Calculated properties

1. amorphous Ge44Se37Sb19: r2SCAN+rVV10 (remark: a learned potential made the glass) harmonic c_V at 500 K 0.291 J g⁻¹ K⁻¹, harmonic c_V at 600 K 0.292 J g⁻¹ K⁻¹
2. amorphous Ta2O5-Ga2O3-BaO (molar ratio 58.8:16.7:24.6): r2SCAN+rVV10 (remark: a learned potential made the glass) harmonic c_V at 100 K 0.141 J g⁻¹ K⁻¹, harmonic c_V at 150 K 0.201 J g⁻¹ K⁻¹, harmonic c_V at 200 K 0.247 J g⁻¹ K⁻¹, harmonic c_V at 250 K 0.282 J g⁻¹ K⁻¹, harmonic c_V at room temperature 0.309 J g⁻¹ K⁻¹, harmonic c_V at 400 K 0.344 J g⁻¹ K⁻¹
3. amorphous Se41S33As26: r2SCAN+rVV10 (remark: a learned potential made the glass) harmonic c_V at 500 K 0.388 J g⁻¹ K⁻¹, harmonic c_V at 600 K 0.391 J g⁻¹ K⁻¹
4. amorphous SnO2-Ga2O3 (molar ratio 79.5:20.5): r2SCAN+rVV10 (remark: a learned potential made the glass) harmonic c_V at 100 K 0.165 J g⁻¹ K⁻¹, harmonic c_V at 150 K 0.249 J g⁻¹ K⁻¹, harmonic c_V at 200 K 0.315 J g⁻¹ K⁻¹, harmonic c_V at 250 K 0.365 J g⁻¹ K⁻¹, harmonic c_V at room temperature 0.402 J g⁻¹ K⁻¹, harmonic c_V at 400 K 0.450 J g⁻¹ K⁻¹
5. amorphous ZnO-MgO-HfO2-In2O3 (molar ratio 47.2:28.7:21.5:2.6): r2SCAN+rVV10 (remark: a learned potential made the glass) harmonic c_V at 100 K 0.188 J g⁻¹ K⁻¹, harmonic c_V at 150 K 0.279 J g⁻¹ K⁻¹, harmonic c_V at 200 K 0.348 J g⁻¹ K⁻¹, harmonic c_V at 250 K 0.399 J g⁻¹ K⁻¹, harmonic c_V at room temperature 0.436 J g⁻¹ K⁻¹, harmonic c_V at 400 K 0.481 J g⁻¹ K⁻¹
6. amorphous Se81As19: r2SCAN+rVV10 (remark: a learned potential made the glass) harmonic c_V at 100 K 0.229 J g⁻¹ K⁻¹, harmonic c_V at 150 K 0.268 J g⁻¹ K⁻¹, harmonic c_V at 200 K 0.288 J g⁻¹ K⁻¹, harmonic c_V at 250 K 0.298 J g⁻¹ K⁻¹, harmonic c_V at room temperature 0.304 J g⁻¹ K⁻¹, harmonic c_V at 400 K 0.310 J g⁻¹ K⁻¹
7. amorphous Ni66W34: r2SCAN (remark: a learned potential made the glass; some cells are partly ordered) harmonic c_V at 100 K 0.147 J g⁻¹ K⁻¹, harmonic c_V at 150 K 0.190 J g⁻¹ K⁻¹, harmonic c_V at 200 K 0.211 J g⁻¹ K⁻¹, harmonic c_V at 250 K 0.222 J g⁻¹ K⁻¹, harmonic c_V at room temperature 0.229 J g⁻¹ K⁻¹, harmonic c_V at 400 K 0.236 J g⁻¹ K⁻¹
8. amorphous Se64Sb22As14: r2SCAN+rVV10 (remark: a learned potential made the glass) harmonic c_V at 500 K 0.280 J g⁻¹ K⁻¹, harmonic c_V at 600 K 0.281 J g⁻¹ K⁻¹